At the LDA level, Ca2SrO3 (space group P-3m1) shows an average electron effective mass of 0.52 m_0.
At the PBEsol level, tetragonal Ag₂Ti (space group P4/nmm, No. 129) shows a B0 of 119 GPa.
At the LDA level, hexagonal STeTi (space group P6̄m2, No. 187) (on the lattice of MoSTe) (remark: doubtful) shows a maximum local spin moment of 0.000 Bohr magnetons.
At the PET-OMAD-S (machine-learned potential) level, orthorhombic NbRbS₃ (space group Amm2, No. 38) shows a Hill shear modulus of 19.06 GPa, a VRH Young's modulus of 49.89 GPa, a Hill-averaged Poisson ratio of 0.309, an aggregate compressional wave velocity VP of 4.215 km/s, a vt (polycrystal) of 2.217 km/s and an elastic Debye temperature θD of 257.6 K.
According to SCAN, rhombohedral BaPdSi₂ (space group R3̄m, No. 166) (remark: doubtful: it includes the strain energy of another functional's geometry) has a formation energy of -0.63 eV per atom.
According to HSE06, rhombohedral AgCl₅Li₄ (space group R3̄m, No. 166) has an elastic Debye temperature θD of 296.3 K.
At the SOGGA level, cubic Ba₂LiO₆Ti (space group Fm3̄m, No. 225) (remark: doubtful) shows an aggregate compressional wave velocity VP of 4.894 km/s, a vt (polycrystal) of 2.349 km/s and an elastic Debye temperature θD of 336.0 K.
According to r2SCAN+D3(BJ), monoclinic Hf₂S₂Se₄Zr (space group C2/m, No. 12) (-3% biaxial strain in the (001) plane) has a volume of 23.5 Å3/atom.